First-principles data

GaIn₅Pt₃K (Pmmn)
functional: r2SCAN+rVV10
formation energy: -0.48 eV per atom

InTeS (P2₁/c)
functional: r2SCAN+rVV10
formation energy: -0.49 eV per atom

Sn₂Ti₃B₄ (P3̄m1)
functional: DFT (r2SCAN)
formation energy: -0.73 eV per atom

SnY₅Te₄ (I4/m)
functional: r2SCAN+rVV10
formation energy: -1.48 eV per atom

Co₂ReSc₁₂Si₂Sb (Immm)
functional: DFT (r2SCAN)
formation energy: -0.48 eV per atom

CsPa3O2N4 (P-3m1)
functional: r2SCAN+rVV10
formation energy: -2.37 eV per atom

YCr7Sn8TaAs7O48 (Cmm2)
functional: r2SCAN+U
formation energy: -1.97 eV per atom

MnZr₅Si₃ (P6̄2m)
functional: DFT (r2SCAN)
formation energy: -0.60 eV per atom

LaIr2Al9 (P6/mmm)
functional: DFT (r2SCAN)
formation energy: -0.59 eV per atom

Zn2GeTe4 (P-3m1)
functional: r2SCAN+rVV10
formation energy: -0.15 eV per atom

Ti5W7O20(PO4)8 (P-1)
functional: r2SCAN+U
formation energy: -2.48 eV per atom

Bi₂Ca₅SrBaSiO₆ (Cm)
functional: DFT (r2SCAN)
formation energy: -2.61 eV per atom

CuLaSrSe₃ (Pnma)
functional: DFT (r2SCAN)
formation energy: -1.83 eV per atom

Al₂RhLi (Fm3̄m)
functional: DFT (LDA)
formation energy: -0.74 eV per atom

Pd₂CaNa₂ (I4/mmm)
functional: DFT (r2SCAN)
formation energy: -0.27 eV per atom

Al₃BO₆ (Pnma)
functional: DFT (r2SCAN)
formation energy: -3.14 eV per atom